Calculated properties

Compound	Space group	Case	Functional	Density of states N(E) averaged over approximately EF ± 0.2 eV [states/eV per atom]
HfPdNiAl	P-6m2	-	HISS	0.415
HfNiGa	P-62m	(10-10) surface, 5.9 Å film	GGA-PBEsol	1.040